ZnSnSSe (P63mc), +0.5% biaxial strain in the (0001) plane by hybrid DFT (HSE06) -> calculated energy band gap 1.28 eV
ordered Sn0.5625Si0.4375 (P3m1) by OFR2 (remark: doubtful: it includes the strain energy of another functional's geometry) -> ΔHf 0.18 eV atom⁻¹
NaAlSTe (I212121) by DFT (r2SCAN) -> conduction-band effective mass 0.30 mₑ
Sr2ZnO3 (P-3m1) by SevenNet-l3i5 (machine-learned potential) -> cell volume per atom 14.9 Å3/atom
Li8SnPbO8 (Amm2) by hybrid DFT (HSE06) -> calculated energy band gap 3.58 eV
Mg4HgPbSe4Te2 (Cm), -1.5% biaxial strain in the (010) plane by rSCAN -> hole effective mass (harmonic mean over directions) 1.266 mₑ
MoCo3 (P-6m2) by HSE12s -> calculated energy band gap 0.00 eV
ordered CrAl0.5In0.5Se3 (Cm), spins alternating (001) planes by hybrid DFT (HSE06) (remark: doubtful: it includes the strain energy of another functional's geometry) -> ΔE vs. ferromagnetic start 2.29 meV per Cr atom